## TiSi$_2$(001) (Strukturbericht C54, clean surface), surface Ti atom (bonded to 7 Si, and to O of the adsorbate; level with the adsorbate-free surface's top heavy atom) beside intact adsorbed HCHO, areal coverage of 0.64 per square nanometer
r²SCAN on r²SCAN+rVV10 geometries results
remark: the thin slab distorts; the surface is metastable, as it has a lower form
Bader charge of Ti (ground state): 1.30 e
Bader charge of Ti (with the core hole, counting its charge): 0.90 e

## OH-terminated anatase TiO$_2$(001) (4.7 terminal OH nm⁻²), surface Ti atom (bonded to 5 O, and to O of the adsorbate; 1.6 Å below the adsorbate-free surface's top heavy atom) beside the adsorbed product of the step O-Ti(NMe2)3* + O3 → O-Ti(NMe2)2(NMeCH2-OOOH)* (earlier: Ti(NMe2)4 binds at O-H and loses NMe2 as HNMe2), areal coverage of 0.78 per square nanometer
r²SCAN on r²SCAN+rVV10 geometries results
remark: the real surface's full reconstruction is left out; the product may have lower forms
Bader charge of Ti (ground state): 2.33 e

## HfO$_2$($\bar{1}$11) (monoclinic, clean surface), Ti atom (in Cl3Ti; bonded to 3 Cl, and to 2 O of the surface) of the adsorbed product of the step TiCl3* → TiCl2* + Cl* (earlier: TiCl4 dissociates at its bond to Cl), areal coverage of 0.76 per square nanometer
r²SCAN on r²SCAN+rVV10 geometries results
remark: the product may have lower forms
Bader charge of Ti (ground state): 2.12 e

## added Ti atom in a-Ti$_{38}$B$_{25}$N$_{37}$, initial guess: largest voids, structure relaxed, mean across sites
r2SCAN results
remark: a learned potential made the glass
Bader charge of Ti (at rest): 1.58 e
Bader volume of Ti (at rest): 9.2 Å³
magnetic moment of Ti (at rest): 0 μB
distance from Ti to its nearest atom (at rest): 2.02 Å

## MoP (space group P$\bar{6}$m2, hexagonal), Ti$_{\mathrm{i}}$ diffusion
r2SCAN results
Bader charge of Ti (in the lowest state): 1.13 e
magnetic moment of Ti (in the lowest state): 0 μB
relaxation volume (in the lowest state): 17.1 Å³
shortest Ti-P distance (in the lowest state): 2.32 Å
shortest Ti-Mo distance (in the lowest state): 2.44 Å

## hydroxylated hexagonal La2O3(0001), with 10.0 OH per nm², Ti atom (in C6H18N3Ti; bonded to 3 N, and to 2 O of the surface) of the adsorbed product of the step O-H* + Ti(NMe2)4 → O-Ti(NMe2)3* + HNMe2, coverage 0.83 per nm²
r²SCAN on r²SCAN+rVV10 geometries results
remark: one of several forms of this termination; the surface is metastable, as it has a lower form; the product may have lower forms; a little less sure, as it converged slowly
Bader charge of Ti (with the core hole, counting its charge): 1.89 e
adsorbate's gain of Bader electrons with the core hole (which overstates the charge transfer): 0.43

## hydroxylated bixbyite In2O3(111), with 3.4 bridging OH per nm², Ti atom (in C9H21O3Ti; bonded to 3 O, and to O of the surface) of the adsorbed product of the step O-H* + Ti(OiPr)4 → O-Ti(OiPr)3* + iPrOH, coverage 0.56 per nm²
r²SCAN on r²SCAN+rVV10 geometries results
remark: the product may have lower forms
Bader charge of Ti (ground state): 2.19 e
Bader charge of Ti (with the core hole, counting its charge): 1.98 e
adsorbate's gain of Bader electrons with the core hole (which overstates the charge transfer): 0.49

## bare TiN(100), surface Ti atom (bonded to H and 5 N; 0.1 Å above the adsorbate-free surface's top heavy atom; one of 2 alike) beside the adsorbed product of the step B2H6 → H* + B2H5* (B2H6 dissociates at its B-H bond), coverage 0.86 per nm²
r²SCAN on r²SCAN+rVV10 geometries results
remark: the product may have lower forms
Bader charge of Ti (ground state): 1.89 e
Bader charge of Ti (with the core hole, counting its charge): 1.50 e
range of the initial-state Ti 2p3/2 shifts over the like atoms (highest less lowest): 0.10 eV

## HfZrO4 (space group Pc), C on O's site next to Ti on Hf's site, polar orthorhombic phase, Hf and Zr in alternate (001) planes, charge +2, on the O site with 2 Hf at 2.04 to 2.13 Å and 1 Zr at 2.17 Å, atom: Ti with 6 O at 1.95 to 2.21 Å and 1 C at 1.98 Å, part of the defect
r2SCAN results
Bader charge of Ti (ground state): 2.09 e

## PtAl$_2$ (space group Fm$\bar{3}$m, cubic), Ti$_{\mathrm{Al}}$
r2SCAN results
Bader charge of Ti: 1.53 e
magnetic moment of Ti: 0 μB
relaxation volume: 2.7 Å³
shortest Ti-Pt distance: 2.55 Å
shortest Ti-Al distance: 2.99 Å

## Si-terminated bare CoSi$_2$(111) surface (outermost trilayer Si-Co-Si), Ti atom (bonded to 4 Br, and to Co and 3 Si of the surface) of intact adsorbed TiBr4, areal coverage of 0.91 per square nanometer
r²SCAN on r²SCAN+rVV10 geometries results
remark: partly dissociated, with a bond stretched by over 18%; at best metastable, as a reacted form is lower
Bader charge of Ti (ground state): 1.65 e
Bader charge of Ti (with the core hole, counting its charge): 1.26 e
adsorbate's gain of Bader electrons with the core hole (which overstates the charge transfer): 1.24

## IrAl (space group Pm$\bar{3}$m, cubic), Ti diffusing by the vacancy mechanism, Ir-site substitutional–vacancy pair, vacancy also on the Ir site
r2SCAN results
Bader charge of Ti (at the transition state): 0.96 e
magnetic moment of Ti (at the transition state): 1.02 μB
relaxation volume (at the transition state): 8.1 Å³
shortest Ti-Al distance (at the transition state): 2.62 Å
shortest Ti-Ir distance (at the transition state): 2.64 Å

## Os (space group P6$_3$/mmc, hexagonal), Ti diffusing by the vacancy mechanism, Os-site substitutional–vacancy pair, vacancy also on the Os site
r2SCAN results
Bader charge of Ti (at the transition state): 1.51 e
magnetic moment of Ti (at the transition state): 0 μB
relaxation volume (at the transition state): 0.7 Å³
shortest Ti-Os distance (at the transition state): 2.66 Å

## added Ti atom in a-Al$_2$O$_3$, charge state +1, averaged over the lowest-energy site in each cell
r2SCAN results
remark: a learned potential made the glass; charge or spin leaves the guest in some cells
Bader charge of Ti: 1.71 e
net spin moment: 1.5 μB

## adsorbate-free Mo(110), Ti atom (bonded to 4 F, and to Mo of the surface) of intact adsorbed TiF4, areal coverage of 0.89 per square nanometer
r²SCAN on r²SCAN+rVV10 geometries results
Bader charge of Ti (ground state): 1.89 e
Bader charge of Ti (with the core hole, counting its charge): 1.52 e
adsorbate's gain of Bader electrons with the core hole (which overstates the charge transfer): 1.23

## Mo$_3$Si (space group Pm$\bar{3}$n, cubic), Ti$_{\mathrm{i}}$ diffusion
r2SCAN results
Bader charge of Ti (at the transition state): 0.79 e
magnetic moment of Ti (at the transition state): 0 μB
relaxation volume (at the transition state): 23.4 Å³
shortest Ti-Mo distance (at the transition state): 2.17 Å
shortest Ti-Si distance (at the transition state): 2.27 Å